[HISS] triclinic As4B2GaIn(010) surface (space group P1), 5.5 Å thin film: theoretical band gap = 0.68 eV
[r²SCAN] orthorhombic LaPt2Y (space group Amm2), Ca replacing La (CaLa), 1 of 6 replaced: substitution energy = 0.55 eV
[r²SCAN] monoclinic Pb7S3Se4 (space group Cm): lattice constant a = 7.456 Å, lattice constant b = 4.306 Å, lattice constant c = 24.74 Å
[r²SCAN] rhombohedral ordered Mo1.5W0.5O3 (space group R3): theoretical band gap = 0.00 eV
[HSE06] trigonal ordered Sr0.25Ca0.75Cu (space group P3m1), Ag replacing Cu (AgCu) (site 2 of 4), 1 of 16 replaced: density of states within about 0.4 eV of the Fermi level = 0.510 states/eV per atom
[EAM (force field)] triclinic CoCu8FePt6 (space group P-1): transverse speed of sound in a polycrystal = 1.775 km/s, elastic Debye temperature = 257.7 K
[PET-OMat-S (machine-learned potential)] BeHg6Te7 (space group R3), neutral Te vacancy (site 3 of 3), 28-atom cell, from the pure elements: formation energy = 1.15 eV
[B3LYP] tetragonal Cs2F5In (space group P4/mmm), Rb replacing Cs (RbCs), 1 of 8 replaced: theoretical widest gap near the Fermi level = 7.161 eV, theoretical gap between filled and empty levels = 7.161 eV
[HSE06] Ta2WB2 (space group P4/mbm), (100) surface, 12.1 Å film: theoretical band gap = 0.00 eV
[mBEEF] LaCrAs2, (11-20) film, about 8 Å thick (on the ordered crystal's own axes): magnetic moment = 0.76 μB/atom
[PET-OMAD-S+D3(BJ) (machine-learned potential)] Cd2Zn3S3Se2 (space group Imm2): bulk modulus = 69 GPa
[r²SCAN] rhombohedral C5Ge2Si5Sn2 (space group R3m), neutral Ge vacancy (VGe) (site 1 of 2), 42-atom simulation cell: density of states within about 0.4 eV of the Fermi level = 0.120 states/eV per atom